According to HSE, ScInZnSe3 [Cmcm] (+1% biaxial strain in the (010) plane) has a calculated lowest direct bandgap of 2.046 eV, a ΔE vs. the undeformed cell of 1.317 meV per atom and an average in-plane stress (σxx + σyy)/2 (tensile > 0) of 0.825 GPa.
According to HSE, Mg2Cd3S5 [Imm2, orthorhombic] ((100) in-plane biaxial strain of +2%, no out-of-plane cell relaxation) has a calculated lowest direct bandgap of 2.602 eV.
At the TASK level, BaMg2SeS2 [Immm, orthorhombic] (uniaxial strain ε = +1.5% along [001]) shows a calculated lowest direct bandgap of 3.328 eV.
At the GGA-PBEsol level, RbCaAt3 [P63/mmc, hexagonal] (cell parameters taken from CsCaAt3) shows a calculated lowest direct bandgap of 2.330 eV.